We ran HSE06 (partly with r²SCAN force constants) + T-matrix and Boltzmann transport on Ti(In) in zinc-blende InP (q = +1, no scattering by free electrons or holes) (remark: the same calculation in r2SCAN missed its lab check on dopants that give free carriers; the defect's scattering is probably a little low) and found that its n_defect for a 10% reduction in κL at room temperature is 4.8e+18 cm⁻³ and its n_defect for a 50% reduction in κL at room temperature is 6.2e+19 cm⁻³. We ran r²SCAN+rVV10 on a shorted capacitor of polar (Pca21) HfO2 (111) between Al(111) electrodes (6 cation planes thick, fcc Al strained to fit the film, abrupt single-domain model, polarization counted from cubic fluorite, planes counted from the interface that the polarization points away from) (remark: not checked against measurements) and found that its layer-projected DOS at the Fermi energy, cation layer 1 is 0.050 per eV per cation, its layer-projected DOS at the Fermi energy, cation layer 2 is 0.0028 per eV per cation, its layer-projected DOS at the Fermi energy, cation layer 3 is 0.00018 per eV per cation, its layer-projected DOS at the Fermi energy, cation layer 4 is 0.00029 per eV per cation, its layer-projected DOS at the Fermi energy, cation layer 5 is 0.0061 per eV per cation and its layer-projected DOS at the Fermi energy, cation layer 6 is 0.12 per eV per cation. When the homogeneous gas reaction in which TiBr₄ and AlH(CH₃)₂ swap ligands to yield TiHBr₃ and Al(CH₃)₂Br is calculated with collision-limit rate theory on r²SCAN-D4//ωB97X-D3(BJ) (remark: not checked against measurements; no saddle was found, and the real rate may be far lower), the log10 k∞ at 100 °C (upper limit, k∞ in cm³ molecule⁻¹ s⁻¹) is -10.6, the log10 k∞ at 200 °C (upper limit, k∞ in cm³ molecule⁻¹ s⁻¹) is -10.1, the log10 k∞ at 300 °C (upper limit, k∞ in cm³ molecule⁻¹ s⁻¹) is -9.9 and the log10 k∞ at 400 °C (upper limit, k∞ in cm³ molecule⁻¹ s⁻¹) is -9.7. We ran r²SCAN+rVV10 on dichlorobis(cyclopentadienyl)hafnium adsorbed on a full inhibitor layer of butanethiol (bound by BuSH → C4H9S* + ½ H2; 5.7 per nm²), less one molecule per cell, on pristine Ru(0001) (1.57 nm² periodic slab model) (remark: not checked against measurements) and found that its molecular adsorption energy (negative if bound) is -0.61 eV. We ran r²SCAN-D4//ωB97X-D3(BJ) on gaseous SiCl(NH3) (name: amminechlorosilicon) (remark: not checked against measurements) and found that its IE_v is 6.46 eV, its IE_ad is 6.33 eV, its adiabatic electron affinity for forming the anion as weakly bound fragments is 0.65 eV and its E(neutral) − E(anion) at the optimised anion geometry (weakly bound fragments) is 1.76 eV. When an O atom (in BCl3HHfO2; bonded to B and Hf; accepting an H bond from O) of the adsorbed product of the step B-O-H* + HfCl4 → B-O-HfCl3* + HCl (earlier: BCl3 binds at O-H and loses Cl as HCl, then H2O replaces the grafted group's Cl with OH, releasing HCl (twice)) on low-cristobalite SiO₂ (101) facet terminated by single silanols at 4.9/nm² (areal coverage of 0.61 per square nanometer) is calculated with HSE06 ΔSCF on r²SCAN+rVV10 geometries (remark: its lab check passed, but had no case like this; the product may have lower forms), the BE(O 1s) relative to E_vac of the surface prior to adsorption (single-line experimental calibration) is 537.20 eV and the O 1s binding energy shift relative to the substrate peak is -0.75 eV. We ran LAK ΔSCF on r²SCAN geometries on an O atom (of a hydroxyl; neighbours Zn at 2.12 Å (which has 4 O), In at 2.22 Å (6 O), In at 2.38 Å (4 O); H at 0.975 Å; 0.98 Å from the defect) at interstitial H (charge -1; as a hydroxyl; nearest metals Zn at 2.7 Å, Ga at 2.7 Å, Zn at 2.7 Å, In at 2.8 Å and In at 3.0 Å) in amorphous multicomponent oxide with In, Ga and Zn cations in a mole ratio of 4:2:3 (remark: a learned potential made the glass; metals trap two of the electrons, and in HSE06 such forms are almost never as stable as charge +1; includes a lasting rearrangement of the glass; without the cell's charged background, about 0.2 eV higher per unit of positive charge) and found that its O 1s BE shift vs. mean O BE of the defect-free film is 0.88 eV. When the gas-phase reaction NbF4(NEtMe) → NbF4 + NEtMe is calculated with CCSD(T)//PBE0-D3(BJ) (remark: not checked against measurements), the bond strength as the dissociation enthalpy at T = 298 K is 311.1 kJ/mol. When interstitial N in HfZrO4 in Pc (polar orthorhombic phase, Hf and Zr in alternate (001) planes, charge +3, C1 symmetry, local vibrational mode: the highest of 2) is calculated with r2SCAN (remark: its lab check passed, but had no case like this), the mode frequency (harmonic) is 1019 cm^-1 and the harmonic LVM frequency (defect nitrogen as ¹⁵N instead of ¹⁴N) is 993 cm^-1. We ran RPBE//r²SCAN+rVV10 on the reaction S(surface) + 1/2 Cl2(g) → Cl(surface) + 1/2 S2(g) on Cl-doped monolayer MoS₂, Cl substituting for S at 1.4 nm⁻² (in-plane supercell area: 1.40 nm2) (remark: not checked against measurements) and found that its integral reaction energy at this coverage, averaged from zero coverage is 1.69 eV. When the gas-phase dissociation BH(NHMe)2 → B(NHMe)2 + H is calculated with CCSD(T)//ωB97X-D3(BJ) (remark: not checked against measurements), the bond dissociation energy (BDE) at 0 K is 4.59 eV. When one Mn atom on freestanding single-layer h-BN with an isolated N monovacancy (adsorption from the upper side, relaxed) is calculated with r²SCAN+rVV10 (remark: this method missed its lab check), the vertical displacement from the sheet midplane, upward positive is 1.52 Å. We ran transition-state theory on ωB97M-V//r²SCAN+rVV10 on HfCl4 adsorbed on a full inhibitor layer of butylphosphonic acid (bound by BuPO3H2 + OH* → PC4H10O3* + H2O; 4.7 per nm²) on amorphous Ta₂O₅ with 4.7 OH/nm² (surface cell area 1.27 nm², p = 10 Pa) (remark: not checked against measurements; one patch of a glass that a learned potential made; the slab has a lower form; with estimated vibrations) and found that its log10 of the equilibrium fractional coverage by the intact molecule at 250 °C, ignoring reactions is -8.0. We ran transition-state theory on HSE06-D3(BJ)//r²SCAN+rVV10 on the reaction N-H* + SiH2I2 → N-SiHI2* + H2 (first ligand exchange) on β-Si3N4(0001) with 6.0 NH2 and 6.0 NH per nm² (1.50 nm² cell) (remark: r2SCAN+rVV10 missed its lab check on barriers) and found that its log10 of the barrier-crossing rate in s⁻¹ per vacant site from the gas phase at 100 °C and 1 Torr is -7.6, its log10 of the barrier-crossing rate in s⁻¹ per vacant site from the gas phase at 200 °C and 1 Torr is -6.0, its log10 of the barrier-crossing rate in s⁻¹ per vacant site from the gas phase at 300 °C and 1 Torr is -5.0, its log10 of the barrier-crossing rate in s⁻¹ per vacant site from the gas phase at 400 °C and 1 Torr is -4.2, its log_10 k(100 °C) for barrier crossing by the adsorbed reactant (k in s⁻¹) is -5.0 and its log_10 k(200 °C) for barrier crossing by the adsorbed reactant (k in s⁻¹) is -1.2. When the gas-phase reaction Si(CH3)3(N(CH3)2) + SiCl(OSiH3)3 → SiCl(CH3)3 + Si(OSiH3)3(N(CH3)2) (second reactant: a molecular model of a chloride; surface modeled: silica) is calculated with ωB97X-D3(BJ), the Si–N interatomic distance for the bond that reacts in the first reactant is 1.74 Å, the Mayer bond order of the reacting Si-N bond in the first reactant is 1.07, the Hirshfeld atomic charge on silicon in reactant 1 is 0.41 e, the length of the silicon–chlorine bond that reacts in the second reactant is 2.06 Å, the Mayer bond order (MBO) of the reactive Si–Cl bond in the second reactant is 1.12 and the Hirshfeld charge of the reacting Si atom in the second reactant is 0.57 e. We ran PBEsol on r²SCAN+rVV10 geometries on LaScO₃ crystallized in a perovskite lattice ((001)-oriented film under +3% biaxial strain, space group P21/m, pseudocubic setting with a ≤ b) (remark: not checked against measurements) and found that its average a-axis dynamical effective charge of oxygen is -2.63 e, its mean oxygen dynamical effective charge along the b axis is -2.76 e and its average c-axis Born charge of oxygen is -2.83 e. When the aqueous cleavage of the Sn-O bond of Sn(OH)3-OIn(OH)2(H2O) (a cluster model of an oxide of In, Ga, Zn or Sn, such as IGZO or ITO) by HF2⁻ (plus 3 explicit H2O, etchant conc. 1 M, route beginning with attachment of the incoming group to the metal) is calculated with ωB97M-V/SMD//B3LYP-D4 (remark: this method missed its lab check; the metal has fewer neighbors than in many solids, so may react far more easily than its film; the metal may hold too few waters; ωB97M-V's barriers on metals are below measured ones; forms with a further bridge, which can be much lower, were left out), the activation free energy at 25 °C (largest rise from the reactants or any earlier minimum) is 54.1 kJ/mol and the log10(k_Eyring/s⁻¹) per bond at 25 °C with 1 mol/L etchant is 3.3. When tetragonal (P42/nmc) ZrO₂ co-doped with Y on 12.5% and Ce on 6.25% of the cation sites, with compensating vacancies on 3.12% of the O sites (stress-free, Zr₂₆Y₄Ce₂O₆₂ SQS supercell, one configuration) is calculated with r2SCAN (remark: the tetragonal cell has distorted in this method), the shortest pseudocubic lattice parameter is 5.164 Å, the intermediate-length cell edge in the pseudocubic setting is 5.171 Å and the longest pseudocubic lattice parameter is 5.219 Å. When RuO4 adsorbed on a full inhibitor layer of hexafluoroacetylacetone (enol) (bound by Hhfac → C5HO2F6* + ½ H2; 2.7 per nm²) on pristine Cu(111) (1.48 nm² periodic slab model) is calculated with optB88-vdW//r²SCAN+rVV10 (remark: not checked against measurements; the inhibitors move aside, over an unknown barrier), the molecular adsorption energy (negative if bound) is -2.66 eV. We ran r²SCAN on r²SCAN+rVV10 geometries on a surface O atom (bonded to H and Al, and to Si of the adsorbate; 0.1 Å below the adsorbate-free surface's top heavy atom) beside intact adsorbed SiHCl3 on amorphous Al₂O₃ with 7.2 OH groups/nm² (areal coverage of 0.90 per square nanometer) (remark: one small patch, and a learned potential made the glass; the surface is metastable, as it has a lower form; at best metastable, as a reacted form is lower; a bond of the surface opens) and found that its Bader effective charge of oxygen in the ground state is -1.50 e and its net Bader charge of the core-ionized oxygen atom, core-hole charge included is -0.91 e. When the gas-phase reaction Sc(iPr)Cl2 → ScCl2 + iPr is calculated with ωB97M(2)//PBE0-D3(BJ) (remark: not checked against measurements), the bond strength as the dissociation enthalpy at T = 298 K is 262.2 kJ/mol. We ran HSE06-D3(BJ)//r²SCAN+rVV10 on the reaction Al* + 3 F* + 3 HBr(g) → AlBr3(g) + 3 HF(g) at the added Al atom (originally bonded to 5 F) on α-AlF₃(01-12) decorated with a single added AlF₃ unit (in-plane supercell area: 1.92 nm2) (remark: r2SCAN+rVV10 missed its lab check on which materials etch) and found that its overall reaction energy, normalised to the number of atoms removed is 3.58 eV. We ran rev-vdW-DF2 on r²SCAN+rVV10 geometries on one Re atom on free-standing graphene with a divacancy whose 4 rim atoms each carry one H (remark: the same calculation in r2SCAN+rVV10 missed its lab check; a lower state that displaces an atom of the sheet isn't counted) and found that its energy of the most strongly bound site measured from the adatom state on the pristine sheet is -3.01 eV. We ran harmonic transition-state theory on r²SCAN+rVV10//rev-vdW-DF2 on the reaction PF3* → PF2* + F* on Si-terminated NiSi2(111) (remark: the same calculation in rev-vdW-DF2 missed its lab check on barriers) and found that its log10 of the forward rate coefficient in s⁻¹ at 200 °C is 3.9, its log10 of the forward rate coefficient in s⁻¹ at 300 °C is 5.4, its log10 of the forward rate coefficient in s⁻¹ at 400 °C is 6.5, its lg(k_rev/s⁻¹) at 300 °C, site-normalised, unit coverages is -4.0 and its common logarithm of the reaction probability per molecule striking the surface from the gas at 300 °C is -7.5.